PBEsol ΔSCF on r2SCAN+rVV10 geometries gives a Mo atom (in ClMoO2; bonded to 2 O and Cl, and to 3 Au of the surface) of the adsorbed product of the step MoO2Cl2 → MoO2Cl* + Cl* on uncovered (111) face of gold (coverage = 0.86/nm2) (remark: its lab check passed, but had no case like this; the real surface's full reconstruction is left out; its calibration, in a metal, may not carry over; the product may have lower forms; less sure for a transition metal in a compound) a Mo 3d5/2 core-level binding energy relative to E$_{F}$ (calibrated against one experimental peak) of 229.71 eV.
r2SCAN ΔSCF on r2SCAN+rVV10 geometries gives a surface Mo atom (bonded to 10 Mo, and to O and C of the adsorbate; level with the adsorbate-free surface's top heavy atom; one of 4 alike) beside intact adsorbed dicobalt hexacarbonyl tert-butylacetylene on bare Mo(110) (coverage 0.65 per nm²) (remark: its lab check passed, but had no case like this; partly dissociated, with a bond stretched by over 18%) a Mo 3d5/2 core-level binding energy relative to E$_{F}$ (calibrated against one experimental peak) of 227.84 eV, a Mo 3d5/2 CLS relative to the substrate component of -0.06 eV, an initial-state contribution to the Mo 3d5/2 core-level shift relative to the substrate peak of 0.06 eV and a Mo 3d5/2 core-level shift from the substrate line (final-state part only) of -0.12 eV.
HSE06 ΔSCF on r2SCAN+rVV10 geometries predicts that a Mo atom (bonded to 2 O and 2 Cl, and to 2 O of the surface) of intact adsorbed MoO2Cl2 on (10$\bar{1}$0)-oriented AlN whose outermost Al atoms each carry one OH and whose outermost N atoms each carry one H (coverage = 1.08/nm2) (remark: its lab check passed, but had no case like this; the surface is metastable, as it has a lower form; its calibration, in a metal, may not carry over; less sure, as electrons probably drifted into a level that the hole pulls down; functionals disagree widely; less sure for a transition metal in a compound) has a Mo 3d5/2 binding energy (referenced to the vacuum level of the adsorbate-free surface, calibrated to one measured line) of 238.04 eV.
r2SCAN ΔSCF gives a Mo atom (bonded to 1 O at 2.13 Å, 1 B at 2.17 Å and 8 Mo at 2.46 to 3.01 Å; bonded to the added B; 0.3 Å into the electrode from the electrode's outer plane) at interstitial B (1.2 Å outside the electrode's outer plane) in a stack of Mo(110)/a-Al$_{2}$O$_{3}$/Mo(110) stack with 6.2 extra O atoms per nm² (remark: atoms' shifts narrowly missed their lab check; one small model of the interface; the stack has a lower, rebuilt form; includes a wider rearrangement of the stack; atoms move off their sites) a Mo 3d5/2 BE (vs. E$_{F}$, calibrated to one measured line) of 227.72 eV and a Mo 3d core-level shift relative to the mean binding energy inside the defect-free electrode of -0.35 eV.
HSE06 ΔSCF on r2SCAN+rVV10 geometries predicts that a Mo atom (bonded to 6 F, and to O of the surface) of intact adsorbed MoF6 on hydroxylated anatase TiO$_{2}$ (001) facet with 4.7 singly coordinated OH groups per nm² (coverage = 0.78/nm2) (remark: its lab check passed, but had no case like this; the real surface's full reconstruction is left out; its calibration, in a metal, may not carry over; at best metastable, as a reacted form is lower; less sure, as electrons probably drifted into a level that the hole pulls down; functionals disagree widely; less sure for a transition metal in a compound) has a Mo 3d5/2 binding energy (referenced to the vacuum level of the adsorbate-free surface, calibrated to one measured line) of 241.60 eV.